InGaZnO4 (amorphous, quench rate = 3 K/ps), O atom (bonded to 1 Ga and 2 Zn; 3.22 Å from the defect) at an O vacancy (charge +2; the missing O was bonded to 1 In and 2 Ga; nearest metals Ga at 2.2 Å, In at 2.5 Å, Ga at 2.7 Å, Ga at 3.2 Å and In at 3.7 Å) by r2SCAN meta-GGA (remark: not checked against measurements; a learned potential made the glass; includes a lasting rearrangement of the glass; without the cell's charged background, about 0.2 eV higher per unit of positive charge; with the core hole its sign may differ) → O 1s BE shift (initial state only) vs. mean O BE of the defect-free film -0.09 eV, defect-induced initial-state shift in the O 1s binding energy of the same atom -0.04 eV